1. gaseous GaHI2, name: hydridodiiodogallium: ωB97M-V//ωB97X-D3(BJ) vertical IP 9.56 eV
2. gaseous IrO2Cl, name: chlorodioxoiridium: B2GP-PLYP-D3(BJ)//ωB97X-D3(BJ) (remark: not checked against measurements; the double hybrid and the other functionals disagree; spin-contaminated) vertical IP 11.35 eV
3. gaseous Sn(CF3), name: (trifluoromethyl)tin: PBE0-D3(BJ)//ωB97X-D3(BJ) (remark: not checked against measurements) vertical IP 7.80 eV, adiabatic IP 7.70 eV, vertical electron affinity 1.61 eV, adiabatic electron affinity 1.70 eV, vertical electron detachment energy of the anion 1.77 eV
4. gaseous TeOF, name: fluorooxotellurium: CCSD(T)//ωB97X-D3(BJ) (remark: not checked against measurements) vertical IP 9.25 eV, adiabatic IP 9.25 eV, vertical electron affinity 1.77 eV, vertical electron detachment energy of the anion 2.06 eV
5. gaseous In(OiPr), name: isopropoxoindium: PBE0-D3(BJ)//ωB97X-D3(BJ) (remark: not checked against measurements) vertical IP 8.32 eV, adiabatic IP 8.06 eV, adiabatic electron affinity 0.28 eV, vertical electron detachment energy of the anion 0.33 eV
6. gaseous GaMe(SH), name: methyl(sulfanyl)gallium: ωB97M-V//ωB97X-D3(BJ) (remark: not checked against measurements) vertical IP 7.64 eV, adiabatic IP 6.58 eV, vertical electron affinity 1.17 eV, adiabatic electron affinity 1.69 eV, vertical electron detachment energy of the anion 2.03 eV
7. gaseous IrCp, name: (cyclopentadienyl)iridium: r2SCAN-D4//ωB97X-D3(BJ) (remark: not checked against measurements) vertical IP 6.65 eV, adiabatic IP 6.60 eV, vertical electron affinity 1.12 eV, adiabatic electron affinity 1.21 eV, vertical electron detachment energy of the anion 1.48 eV
8. gaseous Si(OH)(OEt), name: ethoxo(hydroxo)silicon: r2SCAN-D4//ωB97X-D3(BJ) (remark: not checked against measurements) vertical IP 8.99 eV, adiabatic IP 8.35 eV